F2MoOTl (space group P4/mmm, No. 123), ordered, space group P4/mmm
functional: r²SCAN
theoretical band-gap energy: 0.00 eV

ordered CuIn0.5Al0.5S0.5Se1.5 (space group P1, No. 1)
functional: PBE0
theoretical E_g^dir: 2.285 eV
median optical excitation energy: 6.774 eV

Al5As4InP2 (space group P3m1, No. 156), -0.5% (0001) biaxial strain
functional: HSE
perpendicular strain ε_⊥ along the (0001) normal: 0.249 %

ordered NiSe1.5S0.5 (space group C2/m, No. 12), +0.75% (010) biaxial strain
functional: r²SCAN+D3(BJ)
density of states N(E) averaged over approximately E_F ± 0.4 eV: 0.446 states/eV per atom
strain energy E_s: 0.675 meV/atom
direction-averaged in-plane stress σ_ip (positive for tension): 0.958 GPa

Ca8Cu (space group Fm-3m)
functional: r²SCAN
ρ_calc: 1.784 g/cm3
average nearest-neighbor distance ⟨d_NN⟩: 3.097 angstrom
a-axis lattice constant: 11.27 angstrom
avg. NN distance at the Cu site (6 neighbors): 2.844 angstrom

NiCoPd3Al (space group P-6m2), on the lattice of NiAuPd3Al
functional: GGA-PBEsol
total magnetic moment per atom: 0.42 μB per atom

CoNi3Al4 (space group Pmmm), +2% biaxial strain in the (100) plane
functional: AM05
density of states N(E) averaged over approximately E_F ± 0.2 eV: 0.472 states/eV per atom

silver cadmium aluminum sulfide AgCd2AlS4 (space group I-42m, No. 121)
functional: TASK
CBM effective mass: 0.26 m_e

SnTeS4 (space group P-1)
functional: PBE0
theoretical band-gap energy: 1.80 eV

Fe-Co-Ni compound Fe4CoNi15 (space group P4/mmm, No. 123), at a pressure of 6 GPa
functional: HSE
average volume per atom: 10.9 Å³ per atom

copper oxide CuO (space group P4_2/mmc, No. 131), [001]–[100] shear strain: +4.5%
functional: LAK
density of states N(E) averaged over approximately E_F ± 0.2 eV: 0.539 states/eV per atom
average band velocity magnitude at E_F: 3.018 10⁵ m/s

Mg-Mn-Zn compound MgMnZn (space group P4/nmm, No. 129)
functional: PBEsol+DMFT
long-time d-shell moment in the paramagnet (maximum over sites): 0.848 μ_B
max. d-shell μ_inst: 2.187 μ_B
quasiparticle mass renormalisation: 1.885

Cr-Sn compound CrSn2 (space group P6_222, No. 180), -0.75% (0001) biaxial strain
functional: GGA-PBEsol
perpendicular strain ε_⊥ along the (0001) normal: 0.343 %

Cd3S2Te (space group Cm, No. 8)
functional: r²SCAN
theoretical E_g^dir: 0.894 eV

manganese iron silicide MnFe3Si4 (space group R3, No. 146), -1.6% (0001) biaxial strain
functional: GGA-PBEsol
perpendicular strain ε_⊥ along the (0001) normal: 0.945 %

Pt-Cu-Ag-Bi compound Pt4Cu3AgBi8 (space group P-3m1, No. 164)
functional: GGA-PBEsol
theoretical band-gap energy: 0.00 eV

Co-Ni-Cu-Al compound CoNiCu9Al (space group P3m1, No. 156)
functional: HSE
theoretical band-gap energy: 0.00 eV

beryllium arsenide BeAs2 (space group C2/c, No. 15), at a pressure of 16 GPa
functional: optB88-vdW
theoretical band-gap energy: 0.30 eV

Hf-Rh-Al compound HfRh2Al5 (space group Cm, No. 8)
functional: PET-OMAD-S (machine-learned potential)
G_Hill: 35.09 GPa
VRH Young's modulus: 96.14 GPa
Poisson's ratio (Hill): 0.370
polycrystalline longitudinal sound velocity: 4.940 km s⁻¹
polycrystalline transverse sound velocity: 2.245 km s⁻¹
Debye temperature from elastic constants: 302.3 K

sodium sulfide NaS (space group Cmce, No. 64)
functional: GLLB-SC
orientationally averaged effective hole mass (harmonic average): 1.779 m_e

B2H12N2Si2 (space group P2_1/c, No. 14)
functional: G0W0+BSE
binding energy of the first direct exciton: 1.050 eV
lowest bright exciton energy: 5.759 eV
n at 589 nm including e–h interaction: 1.743

X2-Sc2SiO5 (space group C2/c), -0.75% biaxial strain in the (001) plane
functional: rigid-ion Morse (force field)
strain energy E_s: 1.222 meV/atom
direction-averaged in-plane stress σ_ip (positive for tension): -2.180 GPa

ordered Ta0.5Nb0.5Ti2Mo (space group P-4m2, No. 115)
functional: PET-OMat-S (machine-learned potential)
remark: without LO-TO splitting
ω_max(Γ): 224 1/cm

NOSb (space group I2_12_12_1, No. 24), uniaxial strain ε = -1.5% along [001]
functional: HLE17
orientationally averaged effective hole mass (harmonic average): 4.762 m_e

K2Ti4O9 (space group C2/m), at 4 GPa
functional: HSE
longest Ti bond length in the first coordination shell: 2.207 angstrom
change in cell volume: -4.947 %

barium zinc nitride Ba2ZnN2 (space group I4/mmm, No. 139)
functional: optB88-vdW
remark: doubtful: it includes the strain energy of another functional's geometry
heat of formation: -0.64 eV atom⁻¹

ordered Hf0.5Ti0.5O2 (space group P-42_1m, No. 113), +0.8% (001) biaxial strain
functional: PET-MAD-S 1.6 (machine-learned potential)
strain energy E_s: 1.640 meV/atom
direction-averaged in-plane stress σ_ip (positive for tension): 2.827 GPa

Co-Mn-Ni compound CoMnNi4 (space group Pm, No. 6)
functional: HSE
remark: doubtful: it includes the strain energy of another functional's geometry
heat of formation: -0.06 eV atom⁻¹

thallium tungsten oxide Tl4WO5 (space group I4, No. 79)
functional: DD-PBE0
theoretical E_g^dir: 3.170 eV

chromium telluride Cr3Te4 (space group R-3, No. 148)
functional: GGA-PBEsol
C44: 34.72 GPa
Poisson's ratio (Hill): 0.339
polycrystalline longitudinal sound velocity: 3.253 km s⁻¹
polycrystalline transverse sound velocity: 1.604 km s⁻¹
Debye temperature from elastic constants: 192.2 K

Al4As3InN2 (space group R3m, No. 160)
functional: HSE
theoretical band-gap energy: 0.00 eV

magnesium gallium telluride MgGa2Te4 (space group Aem2, No. 39)
functional: AM05
orientationally averaged effective hole mass (harmonic average): 0.293 m_e